First-principles data

crystal, symmetry, case, theory, theoretical band gap [eV], expt.
Rb2LiInCl6, Fm-3m, -, DFT-PBE, 3.0, -
WMoTe4, Pmmn, "isolated sheet, 2 layers", GLLB-SC, 1.4, -
Bi2Sb2Se3Te3, C2/m, "isolated sheet, 2 layers", PBE+D3(BJ), 0.4, -
PbHgSSe, P3m1, -, DFT-PBEsol, 0.3, -
Ge2BiSbS5, Cm, -, HSE06@PBE, 0.8, -
Zr2SSe2Te, -, isolated sheet, DFT-r2SCAN, 0.4, -
tellurium, P3_121, -, HSEsol, 0.7, "band gap 0.33 eV (0 K, direct)"
CdSnHg2TeS3, I4/mmm, -, DFT-PBEsol, 0.0, -
perovskite barium zirconium sulfide (001), -, 13.9 Å film, HSE06@PBE, 2.1, "bulk BaZrS3 (perovskite, Pnma): band gap 1.73 eV (direct, UV-Vis and photoluminescence)"
Ga2Al2P3As (010), Cm, 3.9 Å film, GLLB-SC, 3.7, -
Al2ClF5, I4/mmm, -, DFT-PBEsol, 4.6, -
HfTa2Nb2C5 (010), Cm, 4.5 Å film, DFT-PBEsol, 0.0, -